According to r²SCAN, PaO(BO3) [P-1] has a crystal density of 5.64 g cm⁻³, a signed distance to the hull of all other phases (positive above) of 52 meV atom⁻¹ and an atomisation energy per atom of 7.24 eV/atom.
At the r²SCAN+rVV10 level, tetragonal AlBa₃BrTe₄ [I4/mcm] shows a crystal density of 5.35 g cm⁻³, a signed distance to the hull of all other phases (positive above) of 1 meV atom⁻¹ and an atomisation energy per atom of 4.21 eV/atom.
At the r²SCAN+D4 level, triclinic BiH₂LiO₄ [P1] shows a crystal density of 5.64 g cm⁻³ and a signed distance to the hull of all other phases (positive above) of 27 meV atom⁻¹.
According to r²SCAN, tetragonal CsLaO₆ThTi [P4/nmm] has a crystal density of 6.74 g cm⁻³, a signed distance to the hull of all other phases (positive above) of 44 meV atom⁻¹ and an atomisation energy per atom of 6.70 eV/atom.
At the r²SCAN level, orthorhombic Cu₃O₇Sr₂Y [Pmmm] shows a crystal density of 5.83 g cm⁻³, a signed distance to the hull of all other phases (positive above) of 19 meV atom⁻¹, an atomisation energy per atom of 5.10 eV/atom and a DOS(EF) of 0.18 per eV per atom.
At the r²SCAN level, orthorhombic AsCuMgO₄ [Cmcm] shows a crystal density of 4.89 g cm⁻³, a signed distance to the hull of all other phases (positive above) of 80 meV atom⁻¹ and an atomisation energy per atom of 4.50 eV/atom.
At the r²SCAN level, Sr5Sn3 [I4/mcm] shows a crystal density of 4.33 g cm⁻³, a signed distance to the hull of all other phases (positive above) of 4 meV atom⁻¹, an atomisation energy per atom of 3.10 eV/atom and a DOS(EF) of 0.17 per eV per atom.
At the r²SCAN+rVV10 level, monoclinic BaC₃Sr [Cm] shows a crystal density of 4.61 g cm⁻³, a signed distance to the hull of all other phases (positive above) of 25 meV atom⁻¹ and an atomisation energy per atom of 5.61 eV/atom.
As measured, As2S3 (orpiment, P21/c) has a density of 3.49 g/cm³ (from X-ray cell). As measured, As2S3 (phase not stated) has a cohesive energy of 3.32 eV per atom (heats of formation). According to r²SCAN+rVV10, hexagonal As₂S₃ [P6₃cm] has a crystal density of 3.19 g cm⁻³, a signed distance to the hull of all other phases (positive above) of 26 meV atom⁻¹ and an atomisation energy per atom of 3.22 eV/atom.
According to r²SCAN, Na3PtAg2Sn3 [P-62m] (no spin) has a crystal density of 6.98 g cm⁻³, an atomisation energy per atom of 2.98 eV/atom and a DOS(EF) of 0.281 per eV per atom.
At the r²SCAN level, orthorhombic BiO₄Re [Cmcm] shows a crystal density of 9.55 g cm⁻³, a signed distance to the hull of all other phases (positive above) of -3 meV atom⁻¹ and a DOS(EF) of 0.18 per eV per atom.
According to r²SCAN, SiNF [Pca21] has a crystal density of 2.82 g cm⁻³, a signed distance to the hull of all other phases (positive above) of -28 meV atom⁻¹ and an atomisation energy per atom of 5.63 eV/atom.